DFT results

monoclinic BeMg₂TeSeS in Cm, no. 8 was studied in HSE06 hybrid DFT, where its energy of mixing from BeMg2Te2Se and BeMg2SeS2 in the Cm structure equals -16.20 meV/atom.